Crystal & Symmetry & Functional & Result \\
\hline
Ag2 La1 Sr2 & P4/mbm, no. 127 & DFT-r2SCAN & Bader volume averaged over Sr sites 23.1 Å3; Bader volume averaged over La sites 40.4 Å3; Bader volume averaged over Ag sites 39.4 Å3 \\
Ta2Pd & P4/nmm & DFT-r2SCAN & Bader volume averaged over Ta sites 16.6 Å3; Bader volume averaged over Pd sites 17.6 Å3 \\
C2 F1 K1 O4 Sn1 & P2₁/c, no. 14 & r2SCAN+rVV10 & Bader volume averaged over K sites 19.0 Å3; Bader volume averaged over Sn sites 23.8 Å3; Bader volume averaged over C sites 4.9 Å3; Bader volume averaged over O sites 15.2 Å3; Bader volume averaged over F sites 15.4 Å3 \\
Ag1 Li5 S3 & C2/c, no. 15 & DFT-r2SCAN & Bader volume averaged over Li sites 3.6 Å3; Bader volume averaged over Ag sites 22.3 Å3; Bader volume averaged over S sites 35.2 Å3 \\
Al3 Ca1 Eu1 O7 & P2₁, no. 4 & DFT-r2SCAN & Bader volume averaged over Ca sites 12.7 Å3; Bader volume averaged over Eu sites 15.4 Å3; Bader volume averaged over Al sites 3.4 Å3; Bader volume averaged over O sites 16.2 Å3 \\
Pd1 Pt2 Sr2 & C2/c, no. 15 & DFT-r2SCAN & Bader volume averaged over Sr sites 18.5 Å3; Bader volume averaged over Pd sites 24.9 Å3; Bader volume averaged over Pt sites 26.9 Å3 \\
Co3TeO8 & P1 & r2SCAN+U & Bader volume averaged over Co sites 7.0 Å3; Bader volume averaged over Te sites 8.3 Å3; Bader volume averaged over O sites 10.2 Å3 \\
La2 O12 S3 & C2/c, no. 15 & DFT-r2SCAN & Bader volume averaged over La sites 18.0 Å3; Bader volume averaged over S sites 3.5 Å3; Bader volume averaged over O sites 16.1 Å3 \\
B4 Cr1 Ta1 & P6/mmm, no. 191 & DFT-r2SCAN & Bader volume averaged over Ta sites 11.2 Å3; Bader volume averaged over Cr sites 8.5 Å3; Bader volume averaged over B sites 7.9 Å3 \\
As2 B1 Rb3 & C2/c, no. 15 & r2SCAN+rVV10 & Bader volume averaged over Rb sites 30.4 Å3; Bader volume averaged over B sites 16.1 Å3; Bader volume averaged over As sites 46.6 Å3 \\
Ti4ON & I41md & DFT-r2SCAN & Bader volume averaged over Ti sites 13.0 Å3; Bader volume averaged over O sites 9.7 Å3; Bader volume averaged over N sites 11.6 Å3 \\
As1 N2 Sb1 Ti4 & P-6m2, no. 187 & DFT-r2SCAN & Bader volume averaged over Ti sites 9.4 Å3; Bader volume averaged over Sb sites 25.6 Å3; Bader volume averaged over As sites 21.4 Å3; Bader volume averaged over N sites 12.3 Å3 \\